{"formula": "Nb6RhSn", "sg": "Pm-3", "xc": "DFT-r2SCAN", "electrons per atom (filled shells, Nb 4d)": 4.3, "band centre from the Fermi level (filled shells, Nb 4d) [eV]": -2.20, "electrons per atom (filled shells, Rh 4d)": 8.1, "band centre from the Fermi level (filled shells, Rh 4d) [eV]": -3.21, "electrons per atom (filled shells, Sn 5s)": 1.2, "band centre from the Fermi level (filled shells, Sn 5s) [eV]": -8.82}
{"formula": "ScNi5Sb", "sg": "P4/mmm", "xc": "DFT-r2SCAN", "electrons per atom (filled shells, Sb 5p)": 3.7, "band centre from the Fermi level (filled shells, Sb 5p) [eV]": -4.40}
{"formula": "hexagonal Mo1 S1 Se1", "sg": "P-6m2, No. 187", "xc": "r²SCAN+rVV10", "electrons per atom (filled shells, Mo 4d)": 5.2, "band centre from the valence band top (filled shells, Mo 4d) [eV]": -3.32, "electrons per atom (filled shells, Se 4p)": 4.2, "band centre from the valence band top (filled shells, Se 4p) [eV]": -3.38, "electrons per atom (filled shells, S 3p)": 4.3, "band centre from the valence band top (filled shells, S 3p) [eV]": -4.05}
{"formula": "orthorhombic Ag1 Ba1 Ho1 Se3", "sg": "Cmcm, No. 63", "xc": "r²SCAN+rVV10", "electrons per atom (filled shells, Ag 4d)": 9.8, "band centre from the valence band top (filled shells, Ag 4d) [eV]": -4.05, "electrons per atom (filled shells, Ba 5p)": 6.0, "band centre from the valence band top (filled shells, Ba 5p) [eV]": -12.92, "electrons per atom (filled shells, Ho 5d)": 1.9, "electrons per atom (filled shells, Se 4p)": 5.0}
{"formula": "tetragonal Co1 Fe1 Rh2 Ta2 Zn2", "sg": "P-4m2, No. 115", "xc": "DFT-r2SCAN", "electrons per atom (filled shells, Ta 5d)": 4.1, "band centre from the Fermi level (filled shells, Ta 5d) [eV]": -3.00, "electrons per atom (filled shells, Fe 3d)": 7.0, "band centre from the Fermi level (filled shells, Fe 3d) [eV]": -1.74, "electrons per atom (filled shells, Co 3d)": 7.9, "band centre from the Fermi level (filled shells, Co 3d) [eV]": -2.20}
{"formula": "monoclinic O8 Sr1 Te3", "sg": "C2/c, No. 15", "xc": "DFT-r2SCAN", "electrons per atom (filled shells, Te 5s)": 1.2, "band centre from the valence band top (filled shells, Te 5s) [eV]": -8.66, "electrons per atom (filled shells, Te 5p)": 1.7, "band centre from the valence band top (filled shells, Te 5p) [eV]": -4.66, "electrons per atom (filled shells, O 2p)": 5.0, "band centre from the valence band top (filled shells, O 2p) [eV]": -2.56}
{"formula": "monoclinic C2H6CdCl2N10", "sg": "P2_1/c, No. 14", "xc": "r²SCAN+rVV10", "electrons per atom (filled shells, Cd 4d)": 10, "band centre from the valence band top (filled shells, Cd 4d) [eV]": -6.43, "electrons per atom (filled shells, C 2p)": 2.0, "band centre from the valence band top (filled shells, C 2p) [eV]": -6.66, "electrons per atom (filled shells, N 2p)": 3.5, "band centre from the valence band top (filled shells, N 2p) [eV]": -5.08}
{"formula": "tetragonal Rh1 Ta1 Ti2", "sg": "P4/mmm, No. 123", "xc": "DFT-r2SCAN", "electrons per atom (filled shells, Ti 3d)": 2.8, "band centre from the Fermi level (filled shells, Ti 3d) [eV]": -1.84, "electrons per atom (filled shells, Ta 5d)": 4.1, "band centre from the Fermi level (filled shells, Ta 5d) [eV]": -1.77, "electrons per atom (filled shells, Rh 4d)": 8.3, "band centre from the Fermi level (filled shells, Rh 4d) [eV]": -3.33}
{"formula": "Ca2LuRuO6", "sg": "P21/c", "xc": "DFT-r2SCAN", "electrons per atom (filled shells, O 2p)": 5.0, "band centre from the valence band top (filled shells, O 2p) [eV]": -2.64}
{"formula": "BaCaAg4In2", "sg": "R-3m", "xc": "DFT-r2SCAN", "electrons per atom (filled shells, Ba 5p)": 6.0, "band centre from the Fermi level (filled shells, Ba 5p) [eV]": -14.16, "electrons per atom (filled shells, Ag 4d)": 9.8, "band centre from the Fermi level (filled shells, Ag 4d) [eV]": -5.09, "electrons per atom (filled shells, In 5s)": 1.5, "band centre from the Fermi level (filled shells, In 5s) [eV]": -5.76}
{"formula": "orthorhombic Cl1 Dy1 O3 Se1", "sg": "Pnma, No. 62", "xc": "DFT-r2SCAN", "electrons per atom (filled shells, Dy 5d)": 1.2, "band centre from the valence band top (filled shells, Dy 5d) [eV]": -2.67, "electrons per atom (filled shells, Se 4p)": 2.1, "band centre from the valence band top (filled shells, Se 4p) [eV]": -4.55, "electrons per atom (filled shells, Cl 3p)": 5.5, "band centre from the valence band top (filled shells, Cl 3p) [eV]": -1.14}
{"formula": "tetragonal Eu2 Ge1 Ni4 Si3", "sg": "P4mm, No. 99", "xc": "DFT-r2SCAN", "electrons per atom (filled shells, Ge 4s)": 1.3, "band centre from the Fermi level (filled shells, Ge 4s) [eV]": -9.12, "electrons per atom (filled shells, Ge 4p)": 2.9, "band centre from the Fermi level (filled shells, Ge 4p) [eV]": -3.24, "electrons per atom (filled shells, Si 3p)": 2.9, "band centre from the Fermi level (filled shells, Si 3p) [eV]": -3.33}
{"formula": "(NH4)4(HTeOF3)(HTeSO5F3)(SO4)", "sg": "P1", "xc": "r²SCAN+rVV10", "electrons per atom (filled shells, Te 5p)": 1.7, "band centre from the valence band top (filled shells, Te 5p) [eV]": -4.75, "electrons per atom (filled shells, S 3p)": 1.2, "band centre from the valence band top (filled shells, S 3p) [eV]": -5.73, "electrons per atom (filled shells, O 2p)": 4.9, "band centre from the valence band top (filled shells, O 2p) [eV]": -2.65}
{"formula": "SbOCl", "sg": "P21/c", "xc": "DFT-r2SCAN", "electrons per atom (filled shells, Cl 3p)": 5.5, "band centre from the valence band top (filled shells, Cl 3p) [eV]": -1.86}
{"formula": "orthorhombic Cs1 S4 Si1 Tb1", "sg": "P2_12_12_1, No. 19", "xc": "r²SCAN+rVV10", "electrons per atom (filled shells, Cs 5p)": 6.0, "band centre from the valence band top (filled shells, Cs 5p) [eV]": -7.33, "electrons per atom (filled shells, Tb 5d)": 1.7, "electrons per atom (filled shells, Si 3p)": 2.2, "electrons per atom (filled shells, S 3p)": 4.8, "band centre from the valence band top (filled shells, S 3p) [eV]": -1.78}
{"formula": "orthorhombic Mg1 Na1 O7 P2 Rb1", "sg": "Cmc2_1, No. 36", "xc": "DFT-r2SCAN", "electrons per atom (filled shells, Rb 4p)": 6.0, "band centre from the valence band top (filled shells, Rb 4p) [eV]": -8.80, "electrons per atom (filled shells, P 3p)": 1.1, "band centre from the valence band top (filled shells, P 3p) [eV]": -5.02, "electrons per atom (filled shells, O 2p)": 5.1, "band centre from the valence band top (filled shells, O 2p) [eV]": -2.70}
{"formula": "tetragonal Fe1 Ni3", "sg": "I4/mmm, No. 139", "xc": "DFT-r2SCAN", "electrons per atom (filled shells, Fe 3d)": 6.6, "band centre from the Fermi level (filled shells, Fe 3d) [eV]": -3.53, "electrons per atom (filled shells, Ni 3d)": 8.8, "band centre from the Fermi level (filled shells, Ni 3d) [eV]": -2.36}
{"formula": "CsAg2HfF8", "sg": "C2/m", "xc": "DFT-r2SCAN", "electrons per atom (filled shells, F 2p)": 5.6, "band centre from the valence band top (filled shells, F 2p) [eV]": -3.79}
{"formula": "YCr(PO4)2", "sg": "P-3m1", "xc": "r²SCAN+U", "electrons per atom (filled shells, O 2p)": 5.0, "band centre from the valence band top (filled shells, O 2p) [eV]": -3.28}
{"formula": "tetragonal F6 Ga2 Hf1", "sg": "P4_2/mnm, No. 136", "xc": "DFT-r2SCAN", "electrons per atom (filled shells, Ga 4s)": 1.8, "band centre from the valence band top (filled shells, Ga 4s) [eV]": -1.58, "electrons per atom (filled shells, Ga 4p)": 0.4, "band centre from the valence band top (filled shells, Ga 4p) [eV]": -3.70, "electrons per atom (filled shells, Hf 5d)": 1.5, "band centre from the valence band top (filled shells, Hf 5d) [eV]": -5.17}
{"formula": "tetragonal Al1 Nb1 Ni14", "sg": "P4/mmm, No. 123", "xc": "DFT-r2SCAN", "electrons per atom (filled shells, Nb 4d)": 4.4, "band centre from the Fermi level (filled shells, Nb 4d) [eV]": -3.56, "electrons per atom (filled shells, Ni 3d)": 8.8, "band centre from the Fermi level (filled shells, Ni 3d) [eV]": -2.23, "electrons per atom (filled shells, Al 3p)": 2.6, "band centre from the Fermi level (filled shells, Al 3p) [eV]": -4.35}
{"formula": "2H-CrS2", "xc": "r²SCAN+rVV10", "electrons per atom (filled shells, Cr 3d)": 5.0, "band centre from the valence band top (filled shells, Cr 3d) [eV]": -2.36, "electrons per atom (filled shells, S 3p)": 4.3, "band centre from the valence band top (filled shells, S 3p) [eV]": -3.12}
{"formula": "monoclinic B1 Ir2 Si2 Sr2", "sg": "C2/m, No. 12", "xc": "DFT-r2SCAN", "electrons per atom (filled shells, Ir 5d)": 8.1, "band centre from the Fermi level (filled shells, Ir 5d) [eV]": -3.85, "electrons per atom (filled shells, Si 3p)": 3.1, "band centre from the Fermi level (filled shells, Si 3p) [eV]": -3.29, "electrons per atom (filled shells, B 2p)": 2.5, "band centre from the Fermi level (filled shells, B 2p) [eV]": -3.57}
{"formula": "orthorhombic Ag2 Br5 Se1", "sg": "Cmcm, No. 63", "xc": "r²SCAN+rVV10", "electrons per atom (filled shells, Ag 4d)": 9.9, "band centre from the Fermi level (filled shells, Ag 4d) [eV]": -3.13, "electrons per atom (filled shells, Se 4p)": 3.5, "electrons per atom (filled shells, Br 4p)": 5.3, "band centre from the Fermi level (filled shells, Br 4p) [eV]": -3.22}
{"formula": "Ba3Cu2O5", "sg": "Immm", "xc": "DFT-r2SCAN", "electrons per atom (filled shells, Ba 5p)": 5.8, "band centre from the valence band top (filled shells, Ba 5p) [eV]": -11.37, "electrons per atom (filled shells, Cu 3d)": 9.3, "band centre from the valence band top (filled shells, Cu 3d) [eV]": -2.76, "electrons per atom (filled shells, O 2p)": 5.3, "band centre from the valence band top (filled shells, O 2p) [eV]": -2.30}
{"formula": "C29H29NO8S2", "sg": "P1", "xc": "r²SCAN+rVV10", "electrons per atom (filled shells, C 2p)": 2.8, "band centre from the valence band top (filled shells, C 2p) [eV]": -4.39, "electrons per atom (filled shells, H 1s)": 0.7, "band centre from the valence band top (filled shells, H 1s) [eV]": -5.05, "electrons per atom (filled shells, O 2p)": 4.6, "band centre from the valence band top (filled shells, O 2p) [eV]": -3.57}
{"formula": "V2NiRh9", "sg": "P4/mmm", "xc": "DFT-r2SCAN", "electrons per atom (filled shells, V 3d)": 3.7, "band centre from the Fermi level (filled shells, V 3d) [eV]": -2.39, "electrons per atom (filled shells, Ni 3d)": 8.7, "band centre from the Fermi level (filled shells, Ni 3d) [eV]": -1.83, "electrons per atom (filled shells, Rh 4d)": 8.2, "band centre from the Fermi level (filled shells, Rh 4d) [eV]": -3.10}
{"formula": "triclinic C12H7ClFN3", "sg": "P-1, No. 2", "xc": "r²SCAN+rVV10", "electrons per atom (filled shells, Cl 3p)": 5.0, "band centre from the valence band top (filled shells, Cl 3p) [eV]": -3.64, "electrons per atom (filled shells, F 2p)": 5.3, "band centre from the valence band top (filled shells, F 2p) [eV]": -6.27}
{"formula": "ZrNiPtZn", "sg": "F-43m", "xc": "DFT-r2SCAN", "electrons per atom (filled shells, Zr 4d)": 3.3, "band centre from the Fermi level (filled shells, Zr 4d) [eV]": -3.04, "electrons per atom (filled shells, Ni 3d)": 8.9, "band centre from the Fermi level (filled shells, Ni 3d) [eV]": -1.97, "electrons per atom (filled shells, Pt 5d)": 9.0, "band centre from the Fermi level (filled shells, Pt 5d) [eV]": -4.05}
{"formula": "tetragonal Ag1 Ge3 Pt4 Y2", "sg": "P-4m2, No. 115", "xc": "DFT-r2SCAN", "electrons per atom (filled shells, Y 4d)": 2.0, "band centre from the Fermi level (filled shells, Y 4d) [eV]": -3.00, "electrons per atom (filled shells, Pt 5d)": 9.0, "band centre from the Fermi level (filled shells, Pt 5d) [eV]": -3.99, "electrons per atom (filled shells, Ag 4d)": 9.8, "band centre from the Fermi level (filled shells, Ag 4d) [eV]": -5.02}
{"formula": "TaWMoCr", "sg": "F-43m", "xc": "DFT-r2SCAN", "electrons per atom (filled shells, Ta 5d)": 3.9, "band centre from the Fermi level (filled shells, Ta 5d) [eV]": -2.43, "electrons per atom (filled shells, W 5d)": 4.8, "band centre from the Fermi level (filled shells, W 5d) [eV]": -2.63, "electrons per atom (filled shells, Mo 4d)": 5.3, "band centre from the Fermi level (filled shells, Mo 4d) [eV]": -2.59}
{"formula": "triclinic Co1 In2 La6 Rh1", "sg": "P-1, No. 2", "xc": "DFT-r2SCAN", "electrons per atom (filled shells, La 5d)": 2.1, "band centre from the Fermi level (filled shells, La 5d) [eV]": -1.73, "electrons per atom (filled shells, La 4f)": 0.2, "band centre from the Fermi level (filled shells, La 4f) [eV]": -1.55, "electrons per atom (filled shells, Co 3d)": 7.9, "band centre from the Fermi level (filled shells, Co 3d) [eV]": -2.16}